{"compound": "Zr5Pt3O", "space_group": "P63/mcm", "method": "r2SCAN meta-GGA", "E_form [eV per atom]": -1.47}
{"compound": "AlMgNaO3", "space_group": "C2/m", "method": "r2SCAN meta-GGA", "magnetic moment per atom [μ_B/atom]": 0.00}